First-principles data

compound	symmetry	case	functional	remark	surface energy σ [J m-2]
VW8Mo4	R-3m	(10-11) surface, 11.4 Å film	PET-OMAD-S (machine-learned potential)	-	3.67
tetragonal NbScSi(100) surface	P4/nmm, no. 129	9.6 Å thick film	r2SCAN+rVV10	doubtful: it includes the strain energy of another functional's geometry	2.24
tetragonal Au5Cu4Mg(101) surface	P4/mmm, no. 123	12.4 Å thick film	PET-OMat-S (machine-learned potential)	-	1.17
orthorhombic InMgNi(010) surface	Pnma, no. 62	4.3 Å thick film	rev-vdW-DF2	doubtful: it includes the strain energy of another functional's geometry	0.95
monoclinic O7Y2Zr2(010) surface	C2/m, no. 12	14.1 Å thick film	PBEsol	-	1.24
orthorhombic PdScY(001) surface	Pnma, no. 62	16.6 Å thick film	HSE06	doubtful: it includes the strain energy of another functional's geometry	1.21
Zr2AsN	P4/mmm	(110) surface, 5.0 Å film	rev-vdW-DF2	doubtful: it includes the strain energy of another functional's geometry	0.22
tetragonal InPd2SiSr(100) surface	P4/nmm, no. 129	4.3 Å thick film	PBEsol	-	0.97
rhombohedral AgAs2Rb5(11-20) surface	R-3m, no. 166	8.9 Å thick film	PBEsol	-	0.33
monoclinic Ge2Si2Y3(001) surface	C2/m, no. 12	20.0 Å thick film	r2SCAN+SOC	doubtful: it includes the strain energy of another functional's geometry	1.02
Cd2SnGeAs4	I-4	(100) surface, 15.1 Å film	r2SCAN+rVV10	doubtful: it includes the strain energy of another functional's geometry	0.79
tetragonal In2Rh2Zn(100) surface	P4/mbm, no. 127	9.8 Å thick film	PBEsol	-	1.84
MnP-type TeZr(110) surface	-	10.0 Å thick film	r²SCAN	-	1.16
tetragonal AuMgSr2(110) surface	P4/mmm, no. 123	10.8 Å thick film	HSE06	doubtful: it includes the strain energy of another functional's geometry	0.45
rhombohedral Ag4Se5Sn2(10-11) surface	R-3m, no. 166	3.6 Å thick film	PBEsol	-	0.32
La3Pd2Sn4	C2/m	(010) surface, 9.4 Å film	r2SCAN+SOC	doubtful: it includes the strain energy of another functional's geometry	0.98
cubic AuBa2Cu(110) surface	Fm-3m, no. 225	5.5 Å thick film	PET-OMAD-S (machine-learned potential)	-	0.30
trigonal FeIO6Sr(11-20) surface	P312, no. 149	5.2 Å thick film	HISS	not the ground state; doubtful: it includes the strain energy of another functional's geometry	1.53
orthorhombic Cr2O3(010) surface	Immm, no. 71	3.9 Å thick film	MACE-MPA-0 (machine-learned potential)	not the ground state	1.05
tetragonal FePd3(100) surface	I4/mmm, no. 139	5.8 Å thick film	HSE06	doubtful: it includes the strain energy of another functional's geometry	1.58
tetragonal AlMg2Rh2(100) surface	P4/mbm, no. 127	6.3 Å thick film	PBEsol	-	1.96
Ba4Sr4Ca5	I4/m	(101) surface, 5.5 Å film	PET-OMat-S (machine-learned potential)	-	0.34
trigonal CHfNNb(11-20) surface	P3m1, no. 156	7.8 Å thick film	r2SCAN+SOC	doubtful: it includes the strain energy of another functional's geometry	3.06
rhombohedral Au2SbSn(11-20) surface	R3m, no. 160	10.3 Å thick film	MS-B86bl	doubtful: it includes the strain energy of another functional's geometry	0.38
Hf2Co2In	P4/mbm	(100) surface, 3.5 Å film	PBEsol	-	1.96
rhombohedral BiCl6Li2Rb(11-20) surface	R-3, no. 148	13.1 Å thick film	MACE-MPA-0 (machine-learned potential)	doubtful: the cells may differ in a second way, such as a distortion that only some of them made, so their differences needn't come from the stated change	0.14
trigonal Hf2N3Sc(10-10) surface	P-3m1, no. 164	8.2 Å thick film	r2SCAN+SOC	doubtful: it includes the strain energy of another functional's geometry	3.10
monoclinic Ag2Co2Cu(001) surface	C2/m, no. 12	16.6 Å thick film	HSE12s	doubtful: it includes the strain energy of another functional's geometry	0.98
tetragonal AuIrSr4(101) surface	P4/mmm, no. 123	4.2 Å thick film	PBEsol	-	0.47
ZrAsS	Immm	(100) surface, 3.6 Å film	PET-MAD-S 1.6 (machine-learned potential)	-	1.01
Al2SiSe	I-42d	(110) surface, 8.0 Å film	r2SCAN+D3(BJ)	doubtful: it includes the strain energy of another functional's geometry	0.90
tetragonal B2Co2Hf(100) surface	I4/mmm, no. 139	3.4 Å thick film	LDA	doubtful: it includes the strain energy of another functional's geometry	3.58